Simulation summary

crystal & space group & system & theory & remark & defect formation enthalpy ΔHf [eV] \\
\hline
Sc2Bi3SbTe9 & P1 & neutral vacancy on the tellurium sublattice (V(Te)) (site 4 of 9), 30-atom supercell, referenced to the pure elements & HSE06+D3(BJ) & doubtful: it includes the strain energy of another functional's geometry & 2.1 \\
SrAg2Te2 & I4/mmm & neutral Ag vacancy, 25-atom cell, from the pure elements & SCAN+rVV10 & - & 0.5 \\
ordered In0.375Ga0.625P & Cm & neutral indium antisite on the gallium site (In(Ga)) (site 5 of 5), 48-atom supercell, referenced to the pure elements & r²SCAN+SOC & doubtful: it includes the strain energy of another functional's geometry & 0.2 \\
Y2Ru3Cu & R-3m & neutral copper antisite on the ruthenium site (Cu(Ru)), 24-atom supercell, referenced to the pure elements & DFT-LDA & doubtful: it includes the strain energy of another functional's geometry & 0.0 \\
Hf5C3Si2 & C2/m & neutral vacancy on the carbon sublattice (V(C)) (site 2 of 2), 30-atom supercell, referenced to the pure elements & DFT (PBEsol) & - & 3.3 \\
ordered Cd0.875Hg0.125Se & P3m1 & neutral vacancy on the selenium sublattice (V(Se)) (site 1 of 8), 48-atom supercell, referenced to the pure elements & PET-OMat-S (machine-learned potential) & - & 2.8 \\
In6AlSb7 & I-4m2 & neutral vacancy on the indium sublattice (V(In)) (site 2 of 3), 28-atom supercell, referenced to the pure elements & HSE06 hybrid DFT & doubtful: it includes the strain energy of another functional's geometry & 3.3 \\
Ca3LaNi8 & R3m & neutral vacancy on the nickel sublattice (V(Ni)) (site 2 of 4), 36-atom supercell, referenced to the pure elements & r²SCAN+rVV10 & doubtful: it includes the strain energy of another functional's geometry & 1.5 \\